Simulation summary

P42/mnm SnO2(101) on Cmc21 Mg2PN3(100) by r2SCAN+rVV10 with HSE06 band edges → ΔE_v (SnO2 relative to Mg2PN3) -1.11 eV, ΔE_c (SnO2 relative to Mg2PN3) -3.41 eV
cubic TmTl(110) contact on monoclinic Sc2Si2O7(110) by r2SCAN+rVV10 with HSE06 band edges (remark: this method failed a lab check: a barrier's change between two metals on one substrate; 4f levels left out) → Φ_Bn 1.02 eV, Φ_Bp 5.36 eV
β-Al0.25In0.25Ga1.5O3/β-Ga2O3 on a (−201) β-Ga2O3 substrate by a dielectric-dependent hybrid with spin–orbit coupling (remark: this method failed a lab check: barrier for holes) → ΔE_v (β-Al0.25In0.25Ga1.5O3 relative to β-Ga2O3) 0.098 eV
tetragonal Ba2PbO4(110)/tetragonal YPO4(100) by r2SCAN+rVV10 → work of separation per unit area 1.31 J/m2, minimum distance across the interface d_min 2.11 Å, interfacial dipole energy -0.58 eV
Co(0001)/ScPO4(100) by r2SCAN+rVV10 → interfacial distance 2.02 Å
hexagonal Pr(0001)/orthorhombic Ba3P4(010) by r2SCAN+rVV10 → minimum distance across the interface d_min 2.79 Å, interfacial dipole energy 0.93 eV
cubic VRh3(100) contact on orthorhombic Ba2PdF6(100) by r2SCAN+rVV10 with HSE06 band edges (remark: this method failed a lab check: a barrier's change between two metals on one substrate) → Φ_Bn 1.14 eV, Φ_Bp 2.88 eV
RuGa/ZnO(10-10) interface by r²SCAN → interfacial energy per unit area (γ_int) 1.01 J/m2